{"compound": "interfacial Si in the coincidence cell of Cu(111) on Ta-terminated trigonal Ta2N(0001)", "system": "substituting on the most compressed Cu site, one solute atom per 0.72 nm², matched at 13:9 surface cells, rotated by 13.9°, Ta2N strained by -1.2% and -1.2%", "method": "r2SCAN meta-GGA", "remark": "not checked against measurements; an idealized interface, with no sites tried inside the Ta2N", "segregation energy from a substitutional site in bulk Cu (negative if bound) [eV]": -0.45}
{"compound": "amorphous indium-zinc oxide (1:2 In:Zn)", "system": "In atom (bonded to 5 O and 1 H; to 6 O without the defect; 1.97 Å from the defect) at an O vacancy holding one H (charge -1; as H on metal; the missing O was bonded to 2 In and 2 Zn; nearest metals Zn at 1.9 Å, Zn at 2.0 Å, In at 2.2 Å, In at 2.4 Å and Zn at 3.3 Å)", "method": "HSE06 on r2SCAN geometries", "remark": "such values missed their lab check, which had only other elements; a learned potential made the glass; it may ionize in a larger cell; metals trap two of the electrons, and in HSE06 such forms are almost never as stable as charge +1", "quadrupole coupling C_Q of ¹¹⁵In [MHz]": -41}
{"compound": "Si–N bond rupture upon H3PO4 attack on the silicon nitride model compound Si(NH2)2F-NHSiH3 in aqueous media", "system": "2 further explicit waters, etchant at 1 mol/L, associative path", "method": "ωB97M-V/SMD//B3LYP-D4", "remark": "this method missed its lab check; probably overstates the barrier, as another protonated group would leave first; ωB97M-V's Si-N barriers are far below those from measured etch rates", "gas-phase electronic part of the Gibbs energy barrier at 25 °C [kJ/mol]": -58.5, "continuum solvation part of the Gibbs energy barrier at 25 °C [kJ/mol]": 95.8, "zero-point part of the Gibbs energy barrier at 25 °C [kJ/mol]": -12.1, "thermal enthalpy part of the Gibbs energy barrier at 25 °C [kJ/mol]": 3.7, "entropic (-TΔS) part of the Gibbs energy barrier at 25 °C [kJ/mol]": -10.0}
{"compound": "MoO(NH)(OH)* + H* → MoO(NH)* + H2O* on the Mo/N-terminated β-Mo2N(001) surface", "method": "rev-vdW-DF2", "remark": "this method puts whole depositions too far uphill", "reaction energy (each species adsorbed separately) [eV]": 0.62}
{"compound": "gas-phase negative ion formation via e⁻ + (CF3)2CO → CF3C(O)CF2⁻ + F", "system": "parent molecule: hexafluoroacetone", "method": "r2SCAN-D4//ωB97X-D3(BJ)", "remark": "not checked against measurements", "thermochemical threshold energy at 0 K [eV]": 2.28}
{"compound": "zinc-blende AlAs", "space_group": "F-43m", "system": "vacancy of As next to interstitial H, in its lowest form at each charge", "method": "HSE06 hybrid DFT", "remark": "not checked against measurements", "transition level above valence band (+2/0) [eV]": 0.88, "pressure coefficient of the transition level's height above the valence band (+2/0) [meV/GPa]": -81, "pressure coefficient of the transition level's depth below the conduction band (+2/0) [meV/GPa]": 60}
{"compound": "InMe3 adsorbed on bare wurtzite ZnO(10-10)", "system": "coverage 0.75 per nm², intact", "method": "RPBE-D3//r2SCAN+rVV10", "remark": "not checked against measurements; partly dissociated, with a bond stretched by over 18%; at best metastable, as a reacted form is lower in r2SCAN+rVV10", "adsorption energy (negative if bound) [eV]": -1.80}
{"compound": "Si-H cleavage by H2O(l) in Si(SiH3)2F-H (cluster model for Si)", "system": "3 further explicit waters, in pure water, associative path", "method": "DLPNO-CCSD(T)/CBS//B3LYP-D4 plus ωB97M-V/SMD solvation", "remark": "this method missed its lab check", "Gibbs energy of the reactant complex relative to the separated reactants (25 °C) [kJ/mol]": 22.3, "Gibbs energy of the intermediate relative to the separated reactants (adduct, 25 °C) [kJ/mol]": 85.9, "Gibbs energy of the second transition state relative to the separated reactants (Si-H breaks and H transfer, 25 °C) [kJ/mol]": 89.3, "Gibbs energy of the product complex relative to the separated reactants (25 °C) [kJ/mol]": -61.0}
{"compound": "an isolated pair of neutral Se and Bi atoms", "system": "lowest electronic state found, relative to the separate atoms", "method": "scalar-relativistic ωB97M-V", "remark": "not checked against measurements", "interaction energy (0.35 Å apart) [eV]": 9681.7, "interaction energy (0.4 Å apart) [eV]": 6696.7, "interaction energy (0.45 Å apart) [eV]": 4727.4, "interaction energy (0.5 Å apart) [eV]": 3372.6, "interaction energy (0.6 Å apart) [eV]": 1821.7, "interaction energy (0.7 Å apart) [eV]": 1063.2}
{"compound": "interstitial H at the coincidence interface of B20 CoSi(001) with TiN(001)", "system": "one solute atom per 0.77 nm², matched at 4:9 surface cells, rotated by 0°, TiN strained by -2.4% and -2.4%", "method": "r2SCAN meta-GGA", "remark": "not checked against measurements; an idealized interface, with no sites tried inside the TiN; the host has moments that may be an artifact; the interface was relaxed in a higher electronic state", "free-surface segregation energy from an interstitial site in bulk CoSi (negative if bound) (solute on the TiN fracture surface) [eV]": -0.78}
{"compound": "gaseous SiH2(OMe)2", "system": "name: dimethoxysilane", "method": "ωB97M-V//ωB97X-D3(BJ)", "change in the cation's energy on relaxing from the neutral's geometry [eV]": -0.64}
{"compound": "wurtzite GaN doped with 16.7% In on the cation sites", "system": "(0001) film at -1% biaxial strain, one quasi-random Ga40In8N48 cell, single domain", "method": "r2SCAN+rVV10", "remark": "not checked against measurements", "elastic constant C11 [GPa]": 347, "elastic constant C12 [GPa]": 147, "elastic constant C13 [GPa]": 105, "elastic constant C33 [GPa]": 383, "elastic constant C44 [GPa]": 84}
{"compound": "2×1-reconstructed clean Si(001)", "system": "reaction PH3(g) → PH2* + H* (dissociative adsorption; PH2 goes to the Si atom and H to the As atom) at the two atoms of one dimer (bare Si and bare As), 2.36 nm² cell", "method": "RPBE//r2SCAN+rVV10", "remark": "not checked against measurements", "reaction energy (from the separated reactants to the product) [eV]": -0.60}
{"compound": "clean copper (111) surface", "system": "reaction [C2H5S]* + HfCp(NMe2)3 → NMe2* + [C2H5S]Hf(C5H5)(NMe2)2 (HfCp(NMe2)3 = (cyclopentadienyl)tris(dimethylamido)hafnium) at a full inhibitor layer of ethanethiol (bound by EtSH → C2H5S* + ½ H2; 6.1 per nm²), 1.48 nm² cell", "method": "rev-vdW-DF2//r2SCAN+rVV10", "remark": "not checked against measurements; a surface atom is drawn up, over an unknown barrier; the separated products may be too high", "reaction energy (from the separated reactants to the separated products) [eV]": 1.94}
{"compound": "bare Ru(0001) substrate", "system": "ordered monolayer of the thiol C6H6S (R-SH → RS* + ½ H2, R = phenyl), 4.54 molecules per nm², 2 per cell", "method": "optB88-vdW on rev-vdW-DF2 geometries", "remark": "this kind of calculation missed its lab check; such changes were mostly too negative; noisy by about 0.05 eV", "change in work function on coating [eV]": -2.15}
{"compound": "gas-phase reaction MoH2Cp2 + HOSiH2OSiH2OH → MoH(OSiH2OSiH2OH)Cp2 + H2", "system": "second reactant: a molecular model of a pair of neighbouring silanols; surface modeled: silica", "method": "PBE0-D3(BJ)//ωB97X-D3(BJ)", "remark": "not checked against measurements", "reaction enthalpy at 298 K [kJ/mol]": -11.0}
{"compound": "cubic MgIn3", "space_group": "Pm-3m, No. 221", "method": "RPBE + Boltzmann transport with electron-phonon scattering", "remark": "the same calculation in r2SCAN missed its lab check", "phonon-limited resistivity at 295 K [μΩ cm]": 9.51, "electron mean free path at 295 K, as ρλ over the phonon-limited resistivity [nm]": 10.3}
{"compound": "gas-phase reaction Si(NHiPr)(OMe)3 → Si(NH2)(OMe)3 + propene", "method": "ωB97M-V//PBE0-D3(BJ)", "remark": "not checked against measurements", "activation enthalpy at 298 K (one step) [kJ/mol]": 298.1, "Gibbs energy of activation at 298 K and 1 bar (one step) [kJ/mol]": 301, "Gibbs energy of activation at 500 K and 1 bar (one step) [kJ/mol]": 302, "Gibbs energy of activation at 700 K and 1 bar (one step) [kJ/mol]": 303}
{"compound": "amorphous mixed oxide of indium, gallium and zinc in the atomic proportions 3:1:2", "system": "H atom (neighbours Zn at 1.90 Å (which has 4 O), In at 2.08 Å (5 O), In at 2.44 Å (5 O); nearest O at 2.27 and 2.30 Å) with the most spin in its sphere at interstitial H (charge 0; as H on metal; nearest metals Zn at 1.9 Å, In at 2.1 Å, In at 2.4 Å, Zn at 2.8 Å and In at 3.3 Å)", "method": "HSE06 on r2SCAN geometries", "remark": "a learned potential made the glass; the structure isn't a minimum in HSE06; this form is never the stable one in HSE06", "isotropic ¹H hyperfine coupling [MHz]": 887, "principal ¹H hyperfine value (smallest in size) [MHz]": 883, "principal ¹H hyperfine value (middle in size) [MHz]": 888, "principal ¹H hyperfine value (largest in size) [MHz]": 891}
{"compound": "single Ti dopant replacing a host atom 2.2 Å under the Ta(110) surface", "method": "RPBE on rescaled rev-vdW-DF2 geometries", "remark": "the same calculation in rev-vdW-DF2 missed its lab check on pure metals", "substitution energy (Ti taken from solid Ti, Ta returned to solid Ta) [eV]": 0.13, "segregation energy (from the like site 4.6 Å deep, negative if this site is favored) [eV]": -0.03}
{"compound": "(01-12) surface of InF3", "system": "reaction InCl* + F* + SiCl4(g) → InCl2* + SiFCl3(g) at a top In atom (originally bonded to 6 F), 1.17 nm² cell", "method": "rev-vdW-DF2//r2SCAN+rVV10", "remark": "not checked against measurements; a state may be metastable", "reaction energy of the ligand's uptake [eV]": -0.52}
{"compound": "reaction CF3CH2OCF2CHF2(g) → CF3CH2OCF2(g) + CHF2(g)", "system": "parent molecule: 1,1,2,2-tetrafluoroethyl 2,2,2-trifluoroethyl ether", "method": "r2SCAN-D4//ωB97X-D3(BJ)", "remark": "not checked against measurements", "bond dissociation energy at 0 K [eV]": 3.67}
{"compound": "reaction [TiCl5(H2O)]⁻ + Cl⁻ ⇌ [TiCl6]²⁻ + H2O in aqueous solution", "method": "LC-ωPBE-D3(BJ)/SMD//B3LYP-D4 with no outer waters", "remark": "the same calculation in ωB97M-V/SMD missed its lab check; the method's mean absolute error on like measurements is 8.8 log units", "log10 of the binding constant at 25 °C": 2.3}
{"compound": "wurtzite GaN with Mg on 4.17% of the cation sites and O on 4.17% of the anion sites", "system": "stress-free, one quasi-random Ga46Mg2N46O2 cell, lowest unconstrained path found for polarization reversal in 48 formula units", "method": "r2SCAN+rVV10", "remark": "not checked against measurements", "switching barrier [meV per formula unit]": 113.8}